- AlSb (001)/Ir interface: r2SCAN with HSE06 band edges (remark: this method failed a lab check: a barrier's change between two contacts on one III–V crystal; this method failed a lab check: a barrier's change between two nitrides or other such compounds on Si or Ge) n-type SBH 1.22 eV, p-type SBH 0.35 eV
- tetragonal Sr₃Ti₂O₇ (001) with a C15 NdMg₂ (100) overlayer: r2SCAN+rVV10 (remark: this method failed a lab check: work of separation) ideal work of separation 1.25 J/m2
- Ge₀.₉₀₆₂₅Sn₀.₀₉₃₇₅–ZnS₀.₅₆₂₅Te₀.₄₃₇₅ heterointerface on a (110) Ge substrate: HSE06 + spin-orbit coupling (remark: this method failed a lab check: barrier for electrons) conduction-band offset (ZnS₀.₅₆₂₅Te₀.₄₃₇₅ minus Ge₀.₉₀₆₂₅Sn₀.₀₉₃₇₅) 0.491 eV
- a-Sc₀.₆Mg₀.₄O₁.₃ gate dielectric on 4H-SiC: dielectric-dependent PBE0 (remark: a learned potential made the glass) theoretical insulator bandgap Eg 6.053 eV